With HSE06 on r2SCAN geometries, we obtain for a Zn atom (bonded to 4 O at 1.91 to 2.05 Å) in a-InGaZnO4 (cooling rate 270 K/ps) (quenched sample no. 4, free of defects) (remark: such values missed their lab check; a learned potential made the glass) a QCC C_Q for Zn-67 of 21.8 MHz.